compound  space group  system  functional  remark  result
ordered Sc₀.₇₅Ga₀.₂₅N(100) surface  I4/mmm, no. 139  slab thickness = 4.5 Å  r2SCAN meta-GGA  -  EA 2.17 eV
NbWSi4  C2/m  (100) surface, 8.0 Å film  PET-OMAD-S (machine-learned potential)  -  surface energy per unit area 2.14 J/m²
ReMoW₂S₈  Pm, no. 6  two-dimensional crystal, 1 ML  rev-vdW-DF2  -  heat of formation -0.82 eV per atom
VTiC₂  R3̄m, no. 166  -  r2SCAN meta-GGA  doubtful: it includes the strain energy of another functional's geometry  heat of formation -0.81 eV per atom
CuSbS2  Pnma  (100) surface, 9.0 Å film  PBE+D3(BJ)  doubtful: it includes the strain energy of another functional's geometry  surface energy per unit area 0.67 J/m²
PbC₂O₄ (lead oxalate)  P1̄, no. 2  two-dimensional crystal, 1 ML  DFT (PBE)  doubtful: it includes the strain energy of another functional's geometry  heat of formation -1.23 eV per atom
zinc-blende SnC  F-43m  (110) surface, 9.0 Å film, hydrogen-capped  optB88-vdW  -  ionization energy 4.79 eV
RbSn2AsBr2  P-6m2  S substituting for Br, 1 in 8  r2SCAN+rVV10  doubtful: the moment doesn't fit the electron count, so bands are partly filled on this k-mesh  net magnetic moment of the simulation cell (spin only) 0.556 Bohr magnetons; maximum local spin moment 0.054 Bohr magnetons
Al₂CTe(112̄0) surface  R3m, no. 160  slab thickness = 7.2 Å  r2SCAN meta-GGA  -  ionization energy 4.80 eV
Al₂S₃ (aluminum sulfide)  R3̄c, no. 167  (0001) surface plane, slab thickness = 8.2 Å  r2SCAN meta-GGA  -  ionization energy 7.37 eV
PtMnSe₄  -  two-dimensional crystal  r2SCAN meta-GGA  -  ionization energy 5.63 eV
ZrCoH3  Cmcm  (100) surface, 3.5 Å film  DFT (PBE)  -  extent of the slab's atomic coordinates along the surface normal 2.232 Å; minimum distance between any two atoms 1.648 Å
CsLuS2  R-3m  (11-20) surface, 8.1 Å film  DFT (PBEsol)  -  EA 1.55 eV
RuNiCo₂Si₈  Fmmm, no. 69  neutral Co on the Si site (CoSi), cell size N_atoms = 24  DFT (PBEsol)  -  average outward movement of the atoms coordinating the defect site -0.013 Å; largest host-atom relaxation distance 0.115 Å
InAlSc₈N₁₀  P4/m, no. 83  -  DFT (PBEsol)  -  ρ 4.799 g/cc; average distance from each atom to its closest neighbor 2.175 Å; lattice parameter a 7.049 Å; c lattice constant 4.468 Å; average distance between In and its 6 nearest neighbours 2.281 Å; average distance between Al and its 6 nearest neighbours 2.186 Å
FeB-type TiSi  Pnma  (010) surface, 9.1 Å film  r2SCAN meta-GGA  -  electron work function 3.91 eV